formula & symmetry & case & method & result \\
\hline
tetragonal O$_{5}$ReSm$_{2}$ & P4/n & calculated at 600 K & DFT (r2SCAN) & phonon thermal conductivity (κ$_{ph}$) 2.3 W/(m·K); κ$_{L}$ (isotopically pure) 2.3 W/(m·K); κ$_{ph}$ with boundary scattering for 100 nm grains 1.9 W/(m·K); lattice thermal diffusivity (D$_{lat}$) 0.79 mm²/s; volumetric heat capacity at constant volume 2.89 MJ/(m³ K); heat-capacity-weighted mean anharmonic linewidth relative to frequency (%) 4.8 \\
tetragonal barium iron arsenide & I4/mmm & - & DFT (r2SCAN) & average frequency weighted by the Ba partial VDOS 78 cm-1; average frequency weighted by the Fe partial VDOS 184 cm-1; average frequency weighted by the As partial VDOS 160 cm-1 \\
antifluorite dilithium sulfide & - & calculated at 300 K & DFT (r2SCAN) & median mean free path of heat-carrying phonons 17 nm; median group speed of heat-conducting phonon modes 4.1 km s⁻¹; median τ of heat-carrying phonons 4.2 ps \\
HfZrO4 & Cmmm & - & DFT (r2SCAN) & highest LO frequency of the IR-active modes 742 cm-1 \\
FeNbF6 & P-1 & - & r2SCAN+U and HSE06 & clamped-ion dielectric permittivity ε(∞) 2.39; ionic dielectric constant ε$_{ion}$ 4.02; refractive index 1.55; birefringence magnitude 0.037; sub-bandgap reflectance 0.046; electronic polarizability α$_{e}$ 8.63 Å³ per formula unit \\
Li16Ta2ON8 & R-3 & electrons & r2SCAN with spin–orbit coupling & thermopower S with 1e+18 carriers/cm³ at 600 K -655 μV/K; thermopower S with 1e+19 carriers/cm³ at 600 K -457 μV/K; thermopower S with 1e+20 carriers/cm³ at 600 K -262 μV/K; thermopower S with 1e+21 carriers/cm³ at 600 K -91 μV/K \\
CsGdSiS4 & P212121 & at 300 K & r2SCAN+rVV10 & median group velocity of heat-carrying phonons along the direction of highest thermal conductivity 1.2 km s⁻¹; median phonon lifetime (heat-carrying modes, κ$_{max}$ direction) 7.9 ps \\
rhombohedral Ba$_{2}$CuFO$_{2}$ & R$\bar{3}$m & mobile electrons & r2SCAN with spin–orbit coupling & peak τ-scaled power factor σS²/τ at 300 K 18 ×10¹⁰ W/(m K² s); peak τ-scaled power factor σS²/τ at 600 K 44 ×10¹⁰ W/(m K² s); peak τ-scaled power factor σS²/τ at 900 K 64 ×10¹⁰ W/(m K² s) \\